r2SCAN run on zinc-blende GaSb in F-43m finished: empirically predicted hardness HV = 4.812 GPa, polycrystalline longitudinal sound velocity = 4.144 km/s, isotropic aggregate VS = 2.406 km/s, Debye characteristic temperature from elastic data = 259.1 K; vs expt.: microindentation hardness = 4.48 GPa, longitudinal speed of sound = 4.3 km/s, transverse speed of sound = 2.52 km/s, Debye temperature = 266 K